crystal  symmetry  method  volume [Å³ per atom]
Cd2ZnTe3  Imm2, #44  r2SCAN meta-GGA  32.9